First-principles data

hexagonal Ga2S3, Br on the S site (Br_S) (site 3 of 3), 1/18 substitution by hybrid DFT (HSE06) -> substitution energy E_sub 1.39 eV
wurtz-stannite Cu2CdSiS4, As on the Cu site (As_Cu), 1/8 substitution by MACE-MPA-0 (machine-learned potential) -> substitution energy E_sub 2.43 eV
Mg2ScPd2 (space group P-3m1, #164), Ag on the Mg site (Ag_Mg), 1/12 substitution by DFT (r2SCAN) -> substitution energy E_sub 0.50 eV
ordered InP0.25As0.25Sb0.5 (space group Amm2, #38), Te on the As site (Te_As), 1/4 substitution by hybrid DFT (HSE06) (remark: doubtful: it includes the strain energy of another functional's geometry) -> substitution energy E_sub 0.36 eV
MoPtNi4 (space group F-43m), Cu substituting for Ni, 1 in 16 by r2SCAN+rVV10 -> substitution energy E_sub 0.33 eV
V5Mo3 (space group P4/mmm, #123), Nb on the Mo site (Nb_Mo) (site 2 of 2), 1/12 substitution by DFT-PBEsol -> substitution energy E_sub 0.48 eV
Ti6Rh7Al16 (space group Fm-3m), Cd substituting for Al (9-fold site), 1 in 16 by hybrid DFT (HSE06) -> substitution energy E_sub 2.31 eV
Ba3Pd7Ag2 (space group C2/m, #12), Zn on the Ag site (Zn_Ag), 1/6 substitution by BLYP (remark: doubtful: it includes the strain energy of another functional's geometry) -> substitution energy E_sub -0.63 eV